DFT results

Formula	Symmetry	Case	Method	Remark	Bulk modulus B [GPa]	measured
Hf2SSe3	P3m1	-	PET-MAD-S 1.6+D3(BJ) (machine-learned potential)	-	35	-
hexagonal indium nitride	-	-	SevenNet-l3i5 (machine-learned potential)	-	126	bulk modulus 144 GPa (wurtzite, X-ray diffraction)
LaYTi2O6	P4/mmm	-	MACE-MPA-0 (machine-learned potential)	-	210	-
PtPd<sub>2</sub>NiSi<sub>4</sub>	Pm	-	SevenNet-0 (machine-learned potential)	-	145	-
ordered Ga<sub>0.5</sub>Al<sub>0.5</sub>P	P-4m2	-	MACE-MPA-0+D3(BJ) (machine-learned potential)	-	93	-
ordered Ge<sub>0.125</sub>Si<sub>0.875</sub>C	P3m1	-	GGA-PBEsol	-	218	-
ordered Al<sub>0.5</sub>In<sub>0.5</sub>N	P4/mmm	-	GGA-PBE	-	196	-
Li<sub>3</sub>Hg	Pm-3m	constrained to the Ag<sub>3</sub>Hg lattice	MACE-MPA-0 (machine-learned potential)	-	19	-
Ga<sub>3</sub>N<sub>2</sub>As	Imm2	-	PET-MAD-S 1.6 (machine-learned potential)	-	128	-
HfN	F-43m	-	GGA-PBEsol	-	209	HfN (Fm-3m): bulk modulus 260 GPa
PdNi3Ge2Si2	Pm	-	MACE-MPA-0 (machine-learned potential)	-	139	-
PbGe<sub>3</sub>	Cm	-	GGA-PBEsol	-	48	-
Co<sub>3</sub>RhAl<sub>4</sub>	Im-3m	-	PET-OMat-S (machine-learned potential)	-	176	-
YSc<sub>3</sub>In<sub>3</sub>N<sub>7</sub>	R3m	-	PET-OMAD-S (machine-learned potential)	-	181	-
Li<sub>6</sub>ZnS<sub>4</sub>	P6<sub>3</sub>mc	-	PET-OMAD-S (machine-learned potential)	-	40	-
TiMoCoAl	Pmmm	-	EAM (force field)	doubtful: it relaxed to a cell whose proportions differ from the given one's by over 8%	117	-